First-principles data

According to rev-vdW-DF2, a 6-atom Sn cluster on β-Si$_3$N$_4$(10$\bar{1}$0) with 4.5 NH$_2$ and 4.5 NH per nm² (most stable cluster geometry obtained, surface reaction not included) (remark: the same calculation in r2SCAN+rVV10 missed its lab check) has an energy to split into adsorbed clusters of 4 and 2 atoms of 2.22 eV and an energy to split into adsorbed clusters of 3 and 3 atoms of 3.37 eV.
According to HSE06+D3(BJ)//r2SCAN+rVV10, a 6-atom Fe cluster on α-cristobalite SiO$_2$(101) at 4.9 F nm⁻² (most stable cluster geometry obtained, surface reaction not included) (remark: the same calculation in r2SCAN+rVV10 missed its lab check; rests on an intact structure that is metastable against reacting with the surface) has an energy to split into adsorbed clusters of 4 and 2 atoms of 4.03 eV.
At the HSE06+D3(BJ)//r2SCAN+rVV10 level, Al_6/TiO$_2$(110) (rutile, clean surface) (most stable cluster geometry obtained, surface reaction not included) (remark: the same calculation in r2SCAN+rVV10 missed its lab check; a much lower form counts as reacted only by a slightly stretched bond; includes a change of depth between the clusters; rests on an intact structure that is metastable against reacting with the surface; the program warned about an electronic state; depends on the slab's thickness) shows an energy to split into adsorbed clusters of 4 and 2 atoms of -7.97 eV.
At the RPBE level, a 6-atom Au cluster on TiN(111), with a full layer of F in the places of the next N (lowest form found, unreacted with the surface) (remark: the same calculation in r2SCAN+rVV10 missed its lab check; a larger cell may hold a lower, longer shape; rests on an intact structure that is metastable against reacting with the surface; an idealized termination) shows an energy to split into adsorbed clusters of 4 and 2 atoms of 2.52 eV and an energy to split into adsorbed clusters of 3 and 3 atoms of 3.33 eV.